Simulation summary

| compound | symmetry | system | theory | remark | result |
|---|---|---|---|---|---|
| cubic indium phosphide | No. 216 | P-site Te at the (111) ISF, defect charge of +1 | PBEsol on rescaled r²SCAN geometries (VASP) | not checked against measurements; uncertain by about 0.005 eV from the potential step across the fault | segregation energy (on the site nearest the fault plane, negative if bound, from the side of the polar fault on which the guest's energy is lower) 0.005 eV; segregation energy (on the lowest site near the fault, negative if bound, from the side of the polar fault on which the guest's energy is lower) -0.007 eV |
| the gas-phase dissociative ionization e⁻ + RuH4 → RuH3 + H⁺ + 2 e⁻ | - | - | ωB97M-V//ωB97X-D3(BJ) | not checked against measurements | thermochemical threshold energy at 0 K 16.31 eV |